{"compound": "TlPbAsF6", "space_group": "P3, No. 143", "method": "r²SCAN+SOC", "valence-band spin splitting [meV]": 6, "spin-splitting parameter α of the valence band [eV Å]": 0.06, "spin-splitting energy ΔE (CB) [meV]": 36}
{"compound": "RbHgF5", "space_group": "C2/m", "method": "r²SCAN+SOC", "valence-band spin splitting [meV]": 0.00, "spin-splitting parameter α of the valence band [eV Å]": 0.00, "spin-splitting energy ΔE (CB) [meV]": 0.00, "CB spin-splitting coefficient α [eV Å]": 0.00}
{"compound": "Fr3AgF4", "space_group": "Immm, No. 71", "method": "r²SCAN+SOC", "valence-band spin splitting [meV]": 0.00, "spin-splitting parameter α of the valence band [eV Å]": 0.00, "spin-splitting energy ΔE (CB) [meV]": 0.00, "CB spin-splitting coefficient α [eV Å]": 0.00}
{"compound": "K2MgPuO6", "space_group": "Fm-3m, No. 225", "method": "r²SCAN+SOC", "valence-band spin splitting [meV]": 0.00, "spin-splitting parameter α of the valence band [eV Å]": 0.00, "spin-splitting energy ΔE (CB) [meV]": 0.00, "CB spin-splitting coefficient α [eV Å]": 0.00}
{"compound": "Ba2GeF8", "space_group": "C2/m, No. 12", "method": "r²SCAN+SOC", "valence-band spin splitting [meV]": 0.00, "spin-splitting parameter α of the valence band [eV Å]": 0.00, "spin-splitting energy ΔE (CB) [meV]": 0.00, "CB spin-splitting coefficient α [eV Å]": 0.00}
{"compound": "K3Mg2Br7", "space_group": "Cmmm, No. 65", "method": "r²SCAN+SOC", "valence-band spin splitting [meV]": 0.00, "spin-splitting parameter α of the valence band [eV Å]": 0.00, "spin-splitting energy ΔE (CB) [meV]": 0.00, "CB spin-splitting coefficient α [eV Å]": 0.00}
{"compound": "Na2CdHfO4", "space_group": "P2/m, No. 10", "method": "r²SCAN+SOC", "valence-band spin splitting [meV]": 0.00, "spin-splitting parameter α of the valence band [eV Å]": 0.00, "spin-splitting energy ΔE (CB) [meV]": 0.00, "CB spin-splitting coefficient α [eV Å]": 0.00}
{"compound": "C22H24N2O8", "space_group": "P-1, No. 2", "method": "r²SCAN+SOC", "valence-band spin splitting [meV]": 0.00, "spin-splitting parameter α of the valence band [eV Å]": 0.00, "spin-splitting energy ΔE (CB) [meV]": 0.00, "CB spin-splitting coefficient α [eV Å]": 0.00}
{"compound": "Y2Si9B36C", "space_group": "Cm, No. 8", "method": "r²SCAN+SOC", "valence-band spin splitting [meV]": 0.00, "spin-splitting energy ΔE (CB) [meV]": 0.00}
{"compound": "C14H8Br2F2O2", "space_group": "P2_1/c, No. 14", "method": "r²SCAN+SOC", "valence-band spin splitting [meV]": 0.00, "spin-splitting parameter α of the valence band [eV Å]": 0.00, "spin-splitting energy ΔE (CB) [meV]": 0.00, "CB spin-splitting coefficient α [eV Å]": 0.00}
{"compound": "Ba3PbHf2O9", "space_group": "P-3m1, No. 164", "method": "r²SCAN+SOC", "valence-band spin splitting [meV]": 0.00, "spin-splitting parameter α of the valence band [eV Å]": 0.00, "spin-splitting energy ΔE (CB) [meV]": 0.00, "CB spin-splitting coefficient α [eV Å]": 0.00}
{"compound": "CsK2AuO", "space_group": "P4/mmm, No. 123", "method": "r²SCAN+SOC", "valence-band spin splitting [meV]": 0.00, "spin-splitting parameter α of the valence band [eV Å]": 0.00, "spin-splitting energy ΔE (CB) [meV]": 0.00, "CB spin-splitting coefficient α [eV Å]": 0.00}
{"compound": "C10H20N6NiO8S2", "space_group": "P-1", "method": "r²SCAN+SOC", "valence-band spin splitting [meV]": 0.00, "spin-splitting parameter α of the valence band [eV Å]": 0.00, "spin-splitting energy ΔE (CB) [meV]": 0.00, "CB spin-splitting coefficient α [eV Å]": 0.00}
{"compound": "SrSn2I6", "space_group": "C2/m, No. 12", "method": "r²SCAN+SOC", "valence-band spin splitting [meV]": 0.00, "spin-splitting parameter α of the valence band [eV Å]": 0.00, "spin-splitting energy ΔE (CB) [meV]": 0.00, "CB spin-splitting coefficient α [eV Å]": 0.00}
{"compound": "C12H13BrO2", "space_group": "C2", "method": "r²SCAN+SOC", "valence-band spin splitting [meV]": 3, "spin-splitting energy ΔE (CB) [meV]": 0.00}
{"compound": "SrMgBiI", "space_group": "R-3m, No. 166", "method": "r²SCAN+SOC", "valence-band spin splitting [meV]": 0.00, "spin-splitting parameter α of the valence band [eV Å]": 0.00, "spin-splitting energy ΔE (CB) [meV]": 0.00, "CB spin-splitting coefficient α [eV Å]": 0.00}
{"compound": "Ba4AsH5", "space_group": "C2/m, No. 12", "method": "r²SCAN+SOC", "valence-band spin splitting [meV]": 0.00, "spin-splitting parameter α of the valence band [eV Å]": 0.00, "spin-splitting energy ΔE (CB) [meV]": 0.00, "CB spin-splitting coefficient α [eV Å]": 0.00}
{"compound": "CsKTe", "space_group": "P4/nmm, No. 129", "method": "r²SCAN+SOC", "valence-band spin splitting [meV]": 0.00, "spin-splitting parameter α of the valence band [eV Å]": 0.00, "spin-splitting energy ΔE (CB) [meV]": 0.00, "CB spin-splitting coefficient α [eV Å]": 0.00}
{"compound": "YAuGeTe3", "space_group": "P21/m", "method": "r²SCAN+SOC", "valence-band spin splitting [meV]": 0.00, "spin-splitting parameter α of the valence band [eV Å]": 0.00, "spin-splitting energy ΔE (CB) [meV]": 0.00, "CB spin-splitting coefficient α [eV Å]": 0.00}
{"compound": "yttrium oxide fluoride (YOF)", "space_group": "P2_1/c, No. 14", "method": "r²SCAN+SOC", "valence-band spin splitting [meV]": 0.00, "spin-splitting parameter α of the valence band [eV Å]": 0.00, "spin-splitting energy ΔE (CB) [meV]": 0.00, "CB spin-splitting coefficient α [eV Å]": 0.00}
{"compound": "NaGe3AsP2", "space_group": "Pmc21", "method": "r²SCAN+SOC", "valence-band spin splitting [meV]": 4, "spin-splitting energy ΔE (CB) [meV]": 0.00}
{"compound": "SrVAsO6", "space_group": "P-31c, No. 163", "method": "r²SCAN+SOC", "valence-band spin splitting [meV]": 0.00, "spin-splitting parameter α of the valence band [eV Å]": 0.00, "spin-splitting energy ΔE (CB) [meV]": 0.00, "CB spin-splitting coefficient α [eV Å]": 0.00}
{"compound": "RbSnSeS2", "space_group": "P-1, No. 2", "method": "r²SCAN+SOC", "valence-band spin splitting [meV]": 0.00, "spin-splitting parameter α of the valence band [eV Å]": 0.00, "spin-splitting energy ΔE (CB) [meV]": 0.00, "CB spin-splitting coefficient α [eV Å]": 0.00}
{"compound": "Ag5SiO4", "space_group": "Pnnm, No. 58", "method": "r²SCAN+SOC", "valence-band spin splitting [meV]": 0.00, "spin-splitting parameter α of the valence band [eV Å]": 0.00, "spin-splitting energy ΔE (CB) [meV]": 0.00, "CB spin-splitting coefficient α [eV Å]": 0.00}